Computed values

We ran HSE on thallium monoselenide (TlSe) (P6₃/mmc) (started as wurtzite) and found that its calculated energy band gap is 0.0 eV. As measured, TlSe (I4/mcm) has a band gap of 0.74 eV (298 K).
We ran r²SCAN on the Ag-Bi compound Ag₂Bi (R3̄m) (on the lattice of Ag2In) and found that its calculated energy band gap is 0.0 eV.
When ordered AlP₀.₇₅As₀.₂₅ (Amm2) is calculated with HSE, the calculated energy band gap is 2.0 eV.
When the aluminum indium gallium nitride AlIn₂Ga₃N₆ (Cm) (+1.5% uniaxial strain along [100]) is calculated with HSE06@PBE, the calculated energy band gap is 2.0 eV.